Calculated properties

Task: estimate the r2SCAN+rVV10 result for the ligand transfer F* + AlCl(CH3)2 → Cl* + AlF(CH3)2, which hands Cl to a top Hf atom (originally bonded to 6 F; already with 1 Cl in place of as many F) on HfF4(100) (1.52 nm² cell) (remark: the saddle may be that of another motion).
Answer: q_Bader(Hf, reacting atom) at the TS 2.77 e, q_Bader(F, reacting atom) at the TS -0.85 e, q_Bader(Al, reacting atom) at the TS 2.38 e and q_Bader(Cl, reacting atom) at the TS -0.65 e